Computed values

Compound  Space group  Case  Method  Remark  Result
Ta  Im-3m  randomly placed Sn atoms on Ta sites, 3.0 per 100 lattice sites  r2SCAN on PBEsol geometries  -  rough proportion of the projected density of states (PDOS) at the Fermi energy due to tantalum 99 %; rough proportion of the projected density of states (PDOS) at the Fermi energy due to tin 1 %
W (tungsten)  Im-3m  randomly distributed substitutional Ta on W sites, 12.0 defects per 100 lattice sites  r2SCAN on PBEsol geometries  -  rough proportion of the projected density of states (PDOS) at the Fermi energy due to tungsten 87 %; rough proportion of the projected density of states (PDOS) at the Fermi energy due to tantalum 13 %
Mo (molybdenum)  Im-3m  randomly distributed substitutional Ar on Mo sites, 6.0 defects per 100 lattice sites  r2SCAN on PBEsol geometries  -  rough proportion of the projected density of states (PDOS) at the Fermi energy due to molybdenum 98 %; rough proportion of the projected density of states (PDOS) at the Fermi energy due to argon 2 %
Ru60Ta15N25 as a non-crystalline solid  -  structure obtained by quenching the liquid  r2SCAN on PBEsol geometries  its elements have begun to separate, so it may depend on the cell's size; a learned potential made the glass  approx. PDOS_Ru(EF)/ΣPDOS(EF) 88 %; approx. PDOS_Ta(EF)/ΣPDOS(EF) 9 %; approx. PDOS_N(EF)/ΣPDOS(EF) 4 %
TiSi2  Fddd  randomly placed Zn atoms on Si sites, 11.9 per 100 lattice sites, or 18% of the Si sites  r2SCAN on PBEsol geometries  -  rough proportion of the projected density of states (PDOS) at the Fermi energy due to titanium 80 %; rough proportion of the projected density of states (PDOS) at the Fermi energy due to silicon 13 %; rough proportion of the projected density of states (PDOS) at the Fermi energy due to zinc 8 %
YSi  Cmcm  antisite disorder, long-range order parameter 0.75, where 1 is ordered and 0 random  r2SCAN on PBEsol geometries  the lattice partly rebuilt itself on relaxing; a cell changed shape, which a film might not allow  rough proportion of the projected density of states (PDOS) at the Fermi energy due to yttrium 87 %; rough proportion of the projected density of states (PDOS) at the Fermi energy due to silicon 13 %
Cu (copper)  Fm-3m  randomly distributed substitutional As on Cu sites, 12.0 defects per 100 lattice sites  r2SCAN on PBEsol geometries  -  rough proportion of the projected density of states (PDOS) at the Fermi energy due to copper 88 %; rough proportion of the projected density of states (PDOS) at the Fermi energy due to arsenic 12 %
Al3Sc (scandium trialuminide)  Pm-3m  randomly distributed substitutional Ag on Al sites, concentration 4% on the aluminum sublattice, 2.9 per 100 sites overall  r2SCAN on PBEsol geometries  -  rough proportion of the projected density of states (PDOS) at the Fermi energy due to scandium 70 %; rough proportion of the projected density of states (PDOS) at the Fermi energy due to aluminum 26 %; rough proportion of the projected density of states (PDOS) at the Fermi energy due to silver 3 %
W45Si30N25 as a non-crystalline solid  -  structure obtained by quenching the liquid  r2SCAN on PBEsol geometries  its elements have begun to separate, so it may depend on the cell's size; a learned potential made the glass  approx. PDOS_W(EF)/ΣPDOS(EF) 88 %; approx. PDOS_Si(EF)/ΣPDOS(EF) 6 %; approx. PDOS_N(EF)/ΣPDOS(EF) 6 %
Ni54Al36N10 as a non-crystalline solid  -  rapid quench from the liquid, moments initialised ferromagnetically  PBEsol  a learned potential made the glass  approx. PDOS_Ni(EF)/ΣPDOS(EF) 92 %; approx. PDOS_Al(EF)/ΣPDOS(EF) 4 %; approx. PDOS_N(EF)/ΣPDOS(EF) 4 %
W54B36N10 as a non-crystalline solid  -  structure obtained by quenching the liquid  r2SCAN on PBEsol geometries  some light atoms bonded to each other; a learned potential made the glass  approx. PDOS_W(EF)/ΣPDOS(EF) 91 %; approx. PDOS_B(EF)/ΣPDOS(EF) 7 %; approx. PDOS_N(EF)/ΣPDOS(EF) 2 %
NiAl (nickel monoaluminide)  Pm-3m  randomly distributed substitutional Zr on Al sites, concentration 12% on the aluminum sublattice, 6.1 per 100 sites overall  r2SCAN on PBEsol geometries  -  rough proportion of the projected density of states (PDOS) at the Fermi energy due to nickel 85 %; rough proportion of the projected density of states (PDOS) at the Fermi energy due to aluminum 7 %; rough proportion of the projected density of states (PDOS) at the Fermi energy due to zirconium 8 %
W48B12N40 as a non-crystalline solid  -  structure obtained by quenching the liquid  r2SCAN on PBEsol geometries  some light atoms bonded to each other; not fully relaxed; a learned potential made the glass  approx. PDOS_W(EF)/ΣPDOS(EF) 88 %; approx. PDOS_B(EF)/ΣPDOS(EF) 2 %; approx. PDOS_N(EF)/ΣPDOS(EF) 10 %